Computed values

crystal	space group	system	functional	remark	result
clean Ir(111)	-	ordered monolayer of the amine C4H11N (R-NH2 → RNH2*, R = butyl)	r²SCAN+rVV10 on rev-vdW-DF2 geometries	this kind of calculation missed its lab check	SAM packing density with the lowest energy per adsorbate (3.93 vs 4.49 vs 5.24) 3.93 molecules/nm²
interstitial H near the interface of HfO2 on GaN(0001)	-	1.0 Å into the amorphous HfO2 from interface 1, the Ga face, (0001), of GaN against HfO2, bonded to 1 O at charge +1, bonded to 2 Hf at charge -1	HISS	one site in one model; a metastable level in HSE06; the H stays a proton, with its electrons on the stack's own atoms; not converged with the cell's size; the same calculation in HSE06 missed its lab check	ε(0/-1) − E_VBM, GaN 1.63 eV
amorphous phase of In-Ga-Zn-O with 4:1:1 cation stoichiometry	-	O atom (bonded to 3 In and 1 Zn; 2.37 Å from the defect) at an O vacancy holding two H (charge 0; as two H on metals; the missing O was bonded to 3 In; nearest metals In at 2.1 Å, In at 2.2 Å, In at 2.2 Å, In at 3.0 Å and In at 3.4 Å)	r2SCAN meta-GGA	such values missed their lab check; a learned potential made the glass; the sign means little, as η is near 1	C_Q(¹⁷O) 2.45 MHz; quadrupole asymmetry parameter η 0.93
Ru(acac)3* -> Ru(acac)2* + acac* on Ru(101̄5), CO precoverage 5.9 per nm²	-	1.69 nm² cell, acac: acetylacetonate	optB88-vdW//rev-vdW-DF2	the same calculation in rev-vdW-DF2 missed its lab check on clean surfaces' barriers; any barrier to entering the layer is left out	transition-state energy relative to the gas-phase reactant -3.89 eV
bare Co(0001)	-	surface Co atom (bonded to H and 9 Co, and to Ge of the adsorbate; 0.1 Å above the adsorbate-free surface's top heavy atom; one of 2 alike) beside the adsorbed product of the step GeH4 → GeH3* + H*, coverage 1.19 per nm²	r²SCAN+rVV10	the product may have lower forms	cobalt–hydrogen bond length 1.63 Å; smallest bonded Co–Co distance 2.42 Å; longest Co-Co bond distance 2.55 Å; interatomic distance of the Co-Ge bond (substrate to adsorbate) 2.36 Å
amorphous phase of In-Ga-Zn-O with 1:3:6 cation stoichiometry	-	O atom (bonded to 2 In and 2 Zn; 3.35 Å from the defect) at interstitial H (charge -1; as a hydroxyl; nearest metals Zn at 2.3 Å, Zn at 2.3 Å, Zn at 2.6 Å, Zn at 2.7 Å and In at 2.8 Å)	r2SCAN meta-GGA	not checked against measurements; a learned potential made the glass; metals trap two of the electrons, and in HSE06 such forms are almost never as stable as charge +1; without the cell's charged background, about 0.2 eV higher per unit of positive charge; with the core hole its sign may differ	O 1s XPS binding energy shift (initial-state approximation) referenced to the mean of all O sites in the defect-free film -0.21 eV; initial-state contribution to the O 1s binding energy shift, referenced to the same atom with no defect present -0.13 eV
system of one B atom and a single unsupported 1H-MoS₂ sheet without defects	-	at the transition state for passing through	HSE06-D3(BJ) on r²SCAN+rVV10 geometries	the top may be in a higher spin state; the top is a crossing of two spin states, not a saddle	net spin magnetisation 1 μB; calculated occupied–unoccupied gap at the Brillouin-zone centre (81-atom periodic sheet) 0.54 eV
sapphire (Al₂O₃)	-	C_{Al}–Y_{Al} center, charge 0, spin 1/2, about C1 symmetry, nucleus: O with 1 C at 1.39 Å and 3 Al at 1.99 to 2.20 Å, 1.39 Å from the atom with the most spin	HSE06 hybrid DFT	-	oxygen-17 hyperfine interaction tensor eigenvalue closest to zero -1.03 MHz; intermediate-magnitude principal value of the ¹⁷O hyperfine tensor -3.71 MHz; ¹⁷O principal hyperfine coupling constant (largest in magnitude) -43.9 MHz; core spin-polarisation contribution to A_iso(¹⁷O) 8.42 MHz
InP	F-43m	O on P's site at the P core of the 90° Shockley partial, Burgers vector 1/6⟨112⟩, line along ⟨110⟩, glide plane (111), core structure: glide set, with the double-period reconstruction, one defect per 16.7 Å of line	r2SCAN meta-GGA	not checked against measurements	+1/0 charge-state transition energy in the bulk crystal, away from the dislocation, referenced to the bulk valence band edge 0.87 eV
gaseous MoCl(NCMe)2⁺	-	quintet, rearranged, cation of: bis(acetonitrile)chloromolybdenum	r²SCAN-D4//ωB97X-D3(BJ)	-	quintet-to-triplet electronic energy change 0.24 eV
3C-SiC	F4̄3m	O_{C}–V_{Si} center, in its lowest form at each charge	DD-r²SCAN	not checked against measurements	relaxation volume of the defect with charge -1, electron chemical potential at the VBM -0.6 Å³; Ω_rel for q = -1 with EF at the conduction-band minimum -0.3 Å³; minimum dE_f/dε over defect orientations for biaxial tensile strain in the (001) plane, q = -1, EF at the VBM -22 meV/%; largest (most positive) strain derivative of the formation energy among defect orientations, (001) biaxial tension, charge state -1, Fermi level at the valence band maximum 29 meV/%; strain sensitivity of the defect formation energy under [110] uniaxial tensile stress, signed minimum over orientations (q = -1, Fermi level at VBM) -16 meV/%; max ∂E_form/∂ε for [110] uniaxial stress, tension positive, maximum taken over orientations, charge state q = -1, εF = VBM 44 meV/%
monoclinic HfO₂(1̄11) after chlorination, with terminal and bridging Cl densities of 2.3 and 6.9 per nm²	-	recoil ejection of O from the surface, kick along the outward normal to the O atom, which has 4 O-Hf bonds to the surface and lies 3.14 Å below the highest atom, 1.31 nm² cell at 0 K, one trajectory after a recoil of 13.65 eV	r²SCAN molecular dynamics	-	force on O at 4.25 fs (positive back toward the surface) 3.15 eV/Å; force on O at 8.78 fs (positive back toward the surface) 5.31 eV/Å; force on O at 13.02 fs (positive back toward the surface) 6.71 eV/Å; force on O at 19.13 fs (positive back toward the surface) 3.97 eV/Å; force on O at 26.32 fs (positive back toward the surface) 0.77 eV/Å; force on O at 32.56 fs (positive back toward the surface) 1.42 eV/Å